| compound | space group | system | method | result |
|---|---|---|---|---|
| Er2CS | R-3m | - | r2SCAN+rVV10 | ΔHf -1.63 eV per atom |
| Ni4ScP3 | Pnma | (101) slab | r2SCAN meta-GGA | surface energy σ 1.51 J m⁻² |